Simulation summary

Ta4NiP [I422], substrate: quartz(0001) by DFT (r2SCAN) -> strain at the best simple match to quartz(0001) 1.5 %, smallest cell that fits quartz(0001) within 2% 21 Å²